DFT results

Formula	Case	Functional	Remark	Result
H-terminated Si(001)-(2×1) except at the reaction site	reaction Si3H8(g) → SiH(SiH3)2* + H* (dissociative adsorption) at the two atoms of one dimer (bare Si and bare Si), 2.36 nm² simulation cell	transition-state theory on HSE06-D3(BJ)//r2SCAN+rVV10	r2SCAN+rVV10 missed its lab check on barriers	log10 of the rate constant of crossing the barrier in s⁻¹ (from the adsorbed state, 800 °C) 11.7; log10 of the rate constant of crossing the barrier in s⁻¹ (from the adsorbed state, 1000 °C) 12.0
α-cristobalite SiO₂(101) terminated by 4.9 non-geminal single silanol groups per nm²	reaction O-SiH3* + H2O + H2O → O-SiH2(OH)* + H2 + H2O (co-reactant's ligand exchange; following O-H* + SiH3(NiPr2) → O-SiH3* + HNiPr2; the grafted Si is bonded to one O of the surface), 1.63 nm² simulation cell	transition-state theory on ωB97M-V//r2SCAN+rVV10	r2SCAN+rVV10 missed its lab check on barriers; a higher saddle may lie on the way	log10 of the rate constant of crossing the barrier in s⁻¹ (from the adsorbed state, 100 °C) -6.9; log10 of the rate constant of crossing the barrier in s⁻¹ (from the adsorbed state, 200 °C) -3.1; log10 of the rate constant of crossing the barrier in s⁻¹ (from the adsorbed state, 300 °C) -0.7; log10 of the rate constant of crossing the barrier in s⁻¹ (from the adsorbed state, 400 °C) 1.0
otherwise uncovered silicon (001) surface with 2×1 periodicity	reaction H* + H* → H2(g) (recombinative desorption) at neighbouring atoms of two dimers in one row (Si-H and Ge-H), 2.36 nm² simulation cell	transition-state theory on r2SCAN+rVV10	this method missed its lab check on barriers; the reference surface relaxed to a lower form	log10 of the rate constant of crossing the barrier in s⁻¹ (400 °C) -0.5; log10 of the rate constant of crossing the barrier in s⁻¹ (600 °C) 2.7; log10 of the rate constant of crossing the barrier in s⁻¹ (800 °C) 4.7; log10 of the rate constant of crossing the barrier in s⁻¹ (1000 °C) 6.1